We ran rMGGAC on tetragonal La₂CrCu₃P₄ [P-4m2] (with the lattice vectors of La₂CrIr₃P₄) (remark: doubtful) and found that its density of states within about 0.2 eV of the Fermi level is 0.217 states/eV per atom.